Computed values

PBEsol at r²SCAN's lattice run on zinc-blende GaAs (space group F-43m), C on As's site next to a vacancy of As, charge 0, C1 symmetry finished: mean bond length d_C–Ga from the defect C to its 3 nearest Ga atoms (64-atom host supercell, 1×1×1 k-mesh) = 2.026 Å